Calculated properties

crystal	case	functional	remark	result
gaseous OsBr4	name: osmium tetrabromide	r2SCAN-D4//ωB97X-D3(BJ)	a ground state's spin is unsure	electronic energy of the quintet relative to the singlet -0.02 eV; electronic energy of the triplet relative to the singlet 0.24 eV
gaseous MnI(CO)3	name: tricarbonyliodomanganese	r2SCAN-D4//ωB97X-D3(BJ)	a ground state's spin is unsure	electronic energy of the quintet relative to the singlet 0.83 eV; electronic energy of the triplet relative to the singlet 0.69 eV
gaseous CoH2F	name: fluorodihydridocobalt	PBE0-D3(BJ)//ωB97X-D3(BJ)	a ground state's spin is unsure; a species has a lower, rearranged form	electronic energy of the quintet relative to the singlet -0.18 eV
gaseous Mo(CO)(NO)⁻	singlet, anion of: carbonyl(nitrosyl)molybdenum	ωB97M-V//ωB97X-D3(BJ)	spin-contaminated	electronic energy of the quintet relative to the singlet 0.17 eV
gaseous RuOI⁺	singlet, cation of: iodooxoruthenium	r2SCAN-D4//ωB97X-D3(BJ)	a ground state's spin is unsure	electronic energy of the quintet relative to the singlet -0.09 eV
gaseous MnCl(CO)3	name: tricarbonylchloromanganese	ωB97M-V//ωB97X-D3(BJ)	-	electronic energy of the quintet relative to the singlet 0.25 eV; electronic energy of the triplet relative to the singlet 0.47 eV
gaseous FeBr(CO)4⁺	singlet, cation of: bromotetracarbonyliron	PBE0-D3(BJ)//ωB97X-D3(BJ)	a ground state's spin is unsure	electronic energy of the quintet relative to the singlet 0.31 eV; electronic energy of the triplet relative to the singlet 0.29 eV
gaseous RuO(OH)⁻	singlet, anion of: hydroxooxoruthenium	B2GP-PLYP-D3(BJ)//ωB97X-D3(BJ)	a ground state's spin is unsure	electronic energy of the quintet relative to the singlet 0.39 eV; electronic energy of the triplet relative to the singlet 0.32 eV
gaseous FeCl(CO)4⁺	singlet, cation of: tetracarbonylchloroiron	PBE0-D3(BJ)//ωB97X-D3(BJ)	a ground state's spin is unsure	electronic energy of the quintet relative to the singlet 0.18 eV; electronic energy of the triplet relative to the singlet 0.26 eV